{"compound": "fcc Rh(111) / 1 atomic plane of bcc Ta(110) / fcc Rh(111) junction", "system": "films in order from the bottom, supercell of 11/9/11 surface cells, strained ≤ 0.4% to match, close-packed rows of each film at 5° then 5° to those of the film below, lower and upper leads as twin variants", "method": "DFT-r2SCAN", "remark": "an idealized interface", "net Bader charge per area of the lower Rh [e/nm²]": -6.4, "net Bader charge per area of the Ta [e/nm²]": 12.8, "net Bader charge per area of the upper Rh [e/nm²]": -6.4}
{"compound": "In-Ga-Zn oxide (amorphous, 1:1:2 metal atomic ratio)", "system": "Ga atom (neighbours O at 1.83, 1.85, 1.86 and 1.94 Å; nearest metal Zn at 2.87 Å; 4.58 Å from the defect) at an O vacancy (charge +1; the missing O was bonded to 1 In, 1 Ga and 2 Zn; nearest metals Zn at 1.8 Å, Ga at 1.9 Å, In at 2.2 Å, Zn at 2.4 Å and In at 3.4 Å)", "method": "HSE06 on r2SCAN geometries", "remark": "not checked against measurements; a learned potential made the glass; it may ionize in a larger cell; this method's Ga and In couplings were 30 to 70% too small in two measured radicals; the isotropic part lacks core polarization; this form is never the stable one in HSE06", "isotropic ⁶⁹Ga hyperfine coupling [MHz]": 102, "principal ⁶⁹Ga hyperfine value (smallest in size) [MHz]": 99.0, "principal ⁶⁹Ga hyperfine value (middle in size) [MHz]": 99.0, "principal ⁶⁹Ga hyperfine value (largest in size) [MHz]": 107}
{"compound": "gaseous LaCl2(NEtMe)", "system": "name: dichloro(ethylmethylamido)lanthanum", "method": "binary-encounter-Bethe (BEB) theory on Hartree-Fock orbitals with an ωB97M-V threshold", "remark": "not checked against measurements; Hartree-Fock's electronic state may differ from DFT's", "peak total electron-impact ionization cross section [Å²]": 21.6, "electron energy at the peak of the ionization cross section [eV]": 72}
{"compound": "gaseous In(OSiH3)", "system": "name: (siloxo)indium", "method": "B2GP-PLYP-D3(BJ)//ωB97X-D3(BJ)", "remark": "not checked against measurements", "vertical ionization energy [eV]": 9.83, "adiabatic ionization energy [eV]": 9.32, "vertical electron affinity [eV]": 0.17, "adiabatic electron affinity [eV]": 0.29, "anion vertical detachment energy [eV]": 0.43}
{"compound": "gas-phase electron-impact dissociative ionization AsH2(OH) + e⁻ → OH⁺ + AsH2 + 2e⁻", "method": "CCSD(T)//ωB97X-D3(BJ)", "remark": "not checked against measurements", "thermochemical threshold energy at 0 K [eV]": 16.19}
{"compound": "W", "space_group": "Pm-3n", "system": "Co migration by the interstitial mechanism", "method": "RPBE on r2SCAN geometries", "remark": "not checked against measurements", "solution energy at the highest saddle (against bulk Co) [eV]": 5.08}
{"compound": "free pair of neutral antimony and mercury atoms", "system": "lowest-energy state found, separate α and β spatial orbitals", "method": "scalar-relativistic r2SCAN", "net number of unpaired spins (0.4 Å apart)": 1, "net number of unpaired spins (0.45 Å apart)": 1, "net number of unpaired spins (0.5 Å apart)": 1, "net number of unpaired spins (0.6 Å apart)": 3, "net number of unpaired spins (0.7 Å apart)": 1, "net number of unpaired spins (0.8 Å apart)": 1}
{"compound": "polar orthorhombic (Pca21) ZrO2 with Ti on 18.8% of the cation sites", "system": "stress-free, one quasi-random Zr26Ti6O64 cell", "method": "r2SCAN+rVV10", "effective coordination number of Ti": 5.5, "mean bond length of Ti [Å]": 1.986, "effective coordination number of Zr": 6.6, "mean bond length of Zr [Å]": 2.134, "effective coordination number of O": 3.2, "mean bond length of O [Å]": 2.100}